Calculated properties

Task: estimate the r²SCAN with spin–orbit coupling result for NbMnGa2 (P4/mmm).
Answer: MAE/V 0.049 MJ/m³ and magnetocrystalline anisotropy (MCA) 0.019 meV per magnetic atom

Task: estimate the r²SCAN with spin–orbit coupling result for Fe3Al9Si (P63/mmc).
Answer: MAE/V 0.046 MJ/m³ and magnetocrystalline anisotropy (MCA) 0.017 meV per magnetic atom

Task: estimate the r²SCAN result for Ti4NiPd (P4/mmm).
Answer: width of the hyperbolic region 0.00 eV

Task: estimate the r²SCAN result for KHSeO3 (P-1) (at 300 K).
Answer: percentage share of four-phonon interactions in the scattering of heat-conducting phonons 14 and percentage of lattice thermal conductivity from wave-like tunnelling 20

Task: estimate the r²SCAN result for MnIr4 (I4/m).
Answer: principal EFG component Vzz at the Ir site 3.75 ×10²¹ V/m² and asymmetry parameter of the electric field gradient at Ir 0.53

Q: What does r²SCAN with spin–orbit coupling give for Mn3Pd2Au3 (P-62m)?
A: The manganese orbital moment m_orb for the [0.91 1 0] spin direction is 0.007 μ_B and the orbital magnetic moment of manganese with spins along [4 −3 0] is 0.008 μ_B.

Task: estimate the r²SCAN+rVV10 result for a film of Au (001) on BaO-terminated BaTiO3 (001).
Answer: interface spacing 3.08 Å

Task: estimate the r²SCAN+rVV10 result for a film of Cd (0001) on GaN (11−20) (remark: this method failed its lab check).
Answer: W_adh (upper limit 2 × metal surface energy) 1.01 J m⁻²

Task: estimate the r²SCAN with HSE06 band edges result for Al on Ti's site in Ba2ZrTiO6 (Fm-3m) (in the growth that favours it most).
Answer: formation energy with the Fermi level at midgap 0.32 eV

Task: estimate the r²SCAN result for amorphous Al0.7Sc0.3O1.29N0.14 on Ga2AsP (remark: a learned potential made the glass; this method failed its lab check).
Answer: insulator density 3.286 g/cm³ and relative permittivity of the insulating film at optical frequencies 3.414

Task: estimate the GW (G₀W₀@r²SCAN) result for Pb3ZrTi2O9 (Pmm2).
Answer: CBM quasiparticle weight Z 0.74

Q: What does HSE06 with spin–orbit coupling give for Zr2N2S (P63/mmc)?
A: The thermopower S (undoped, T = 900 K) is -124 μV/K.

Q: What does r²SCAN with HSE06 band edges give for a vanadium-for-Al substitution in BaAl(BO3)F2 (P-62c) (in the growth that favours it most)?
A: The charge-state +2 formation energy (EF at the VB maximum) is -4.91 eV, the charge-state +1 formation energy (EF at the VB maximum) is -2.95 eV, the charge-state 0 formation energy (EF at the VB maximum) is 0.57 eV, the charge-state -1 formation energy (EF at the VB maximum) is 6.37 eV and the charge-state -2 formation energy (EF at the VB maximum) is 14.44 eV.

Task: estimate the r²SCAN+rVV10 result for the 197Au Mössbauer spectrum of Sr2AgAuSb2 (P-6m2).
Answer: Mössbauer quadrupole splitting of gold 4.03 mm/s, principal EFG component Vzz at the Au site 38.0 ×10²¹ V/m² and asymmetry parameter of the electric field gradient at Au 0.00

Task: estimate the r²SCAN with spin–orbit coupling result for Ba2MnAs2 (Ibam).
Answer: manganese orbital moment m_orb for the [1 −0.10 0] spin direction 0.014 μ_B and manganese orbital moment m_orb for the [0.35 1 0] spin direction 0.013 μ_B

Q: What does r²SCAN+rVV10 with HSE06 band edges give for a Pnma FeB (110) contact on Fm-3m PbS (100) (remark: this method failed a lab check: a barrier's change between two metals on one substrate)?
A: The Ec − EF at the interface is -0.04 eV.

Task: estimate the r²SCAN result for HfPt6Zn (P4/mmm).
Answer: principal EFG component Vzz at the Hf site -2.00 ×10²¹ V/m², absolute value of eQV_zz/h at the hafnium nucleus 163 MHz and highest zero-field quadrupole resonance frequency of the Hf nuclei 34.9 MHz

Q: What does r²SCAN with spin–orbit coupling give for MnC6H2O4N2·2H2O (P-1)?
A: The MAE/V is 0.010 MJ/m³ and the magnetocrystalline anisotropy (MCA) is 0.013 meV per magnetic atom.

Task: estimate the r²SCAN with HSE06 band edges result for a Nb monovacancy in LaMg2NbN4 (Pmn21) (in the growth that favours it most) (remark: further charges may be stable).
Answer: charge-state +3 formation energy (EF at the VB maximum) 1.75 eV

Task: estimate the r²SCAN with spin–orbit coupling result for SrMnRuGe2 (I-4m2).
Answer: manganese orbital moment m_orb for S ∥ c 0.028 μ_B, ruthenium orbital moment m_orb for S ∥ c 0.031 μ_B, germanium orbital moment m_orb for S ∥ c 0.003 μ_B, μ_orb of Mn (spins ∥ a) 0.018 μ_B, μ_orb of Ru (spins ∥ a) 0.006 μ_B and μ_orb of Ge (spins ∥ a) 0.001 μ_B

Q: What does r²SCAN with spin–orbit coupling give for Ni4Rh2Pt3 (C2/m)?
A: The rhodium orbital moment m_orb for the [1 0 −0.39] spin direction is 0.041 μ_B and the orbital moment μL of Rh for b-axis magnetisation is 0.058 μ_B.

Task: estimate the HSE06 result for Ca3TaO6 (R-3).
Answer: largest unsigned sphere-projected magnetic moment among oxygen sites 0.23 μ_B

Q: What does r²SCAN give for wurtz-stannite Cu2CdSiSe4?
A: The hole-polaron mass m_pol is 0.68 m_0.

Q: What does r²SCAN with spin–orbit coupling give for Mn4AuGeC2 (P-6m2)?
A: The MAE/V is 0.21 MJ/m³ and the magnetocrystalline anisotropy (MCA) is 0.030 meV per magnetic atom.